Ni2Ge (nickel germanide) in P-62m | DFT-r2SCAN | formation energy: -0.26 eV/atom; vs experiment: Ni2Ge (Pnma): formation enthalpy = -111 kJ/mol, or -0.383 eV/atom
ZnSe·2H2O in Pmn21 | r2SCAN+D4 | formation energy: -0.97 eV/atom
K3VS4 in I-43m | r2SCAN+rVV10 | formation energy: -1.34 eV/atom
LiMnFeO3 (lithium manganese iron oxide) in Cc | r2SCAN+U | formation energy: -1.93 eV/atom
BaAu2Ge2 (barium gold germanide) in I4/mmm | DFT-r2SCAN | formation energy: -0.52 eV/atom
HfReSi (hafnium rhenium silicide) in P-62m | DFT-r2SCAN | formation energy: -0.84 eV/atom
zircon-type ScPO4 in I41/amd | DFT-HSE06 | formation energy: -3.06 eV/atom
Sc2HfCo2 intermetallic in I4/mmm | DFT-PBE | formation energy: -0.30 eV/atom